{"compound": "Nb2S5", "space_group": "#166", "method": "r²SCAN+rVV10", "remark": "the magnetic order is undecided", "maximum local magnetic moment [Bohr magnetons]": 0.49, "volume magnetization μ0M [T]": 0.00, "magnitude of the spin polarisation of the Fermi-level density of states [%]": 0.00, "energy by which FM order is favored over the best competing order [meV per magnetic atom]": -1}
{"compound": "V4O5F7", "space_group": "#1", "method": "r²SCAN+U", "remark": "the magnetic order is undecided", "maximum local magnetic moment [Bohr magnetons]": 0.78, "volume magnetization μ0M [T]": 0.18, "energy by which FM order is favored over the best competing order [meV per magnetic atom]": 0.0}